| Formula | Space group | Case | Method | Remark | Result |
|---|---|---|---|---|---|
| CdSnCl6 | #148 | neutral interstitial Sn, 32 atoms per supercell, pure elements as reference | PET-MAD-S 1.6 (machine-learned potential) | - | defect formation enthalpy ΔHf 0.47 eV |
| Cd3Zn2S2Se3 | #8 | As-for-Se substitution (next to 1 Cd and 3 Zn), 1 out of 9 | r2SCAN+D3(BJ) | - | substitutional energy 2.18 eV |
| Mn6BGe2 | #157 | - | r2SCAN meta-GGA | - | lattice constant a 6.466 Å; lattice parameter c 3.177 Å |
| ferroelectric LiTaO3 | #161 | Ni-for-Ta substitution, 1 out of 8 | r2SCAN meta-GGA | - | net spin magnetic moment per cell 1 Bohr magnetons; maximum local spin moment 0.190 Bohr magnetons |
| Cu2SbTe3 | #9 | - | HSE06 hybrid DFT | - | N(E) within ~0.4 eV of EF 0.431 states/eV per atom |
| Hf3TiS7Se | Cm | neutral S vacancy (site 3 of 7), 36-atom cell | rVV10 | - | calculated widest DOS gap near the Fermi level EF 0.679 eV; calculated energy of the lowest unoccupied state relative to the highest occupied state 0.000 eV |
| AcAuAsH | P3m1 | Pb substituting for Au, 1 in 8 | HSE06 hybrid DFT | - | calculated energy of the lowest unoccupied state relative to the highest occupied state 0.000 eV |
| NiB4O7 | #63 | Ge-for-B substitution (site 2 of 2), 6.25% Ge doping | PBE0-1/3 | doubtful | calculated widest DOS gap near the Fermi level EF 1.782 eV |
| PdTeSe | #11 | neutral interstitial Se, 48-atom simulation cell | DFT (PBEsol) | - | N(E) within ~0.4 eV of EF 0.481 states/eV per atom |
| W2MoCo3 | Pmm2 | (110) surface, 8.5 Å film | DFT-LDA | - | N(E) within ~0.2 eV of EF 1.300 states/eV per atom |
| Sc2S3 | #15 | (010) surface plane, film 5.4 angstroms in thickness | HSE06 hybrid DFT | - | surface formation energy 0.53 J/m^2 |
| LaY14Zr | #123 | neutral vacancy on the Y sublattice (site 2 of 5), 32 atoms per supercell, pure elements as reference | DFT (PBEsol) | - | defect formation enthalpy ΔHf 1.96 eV |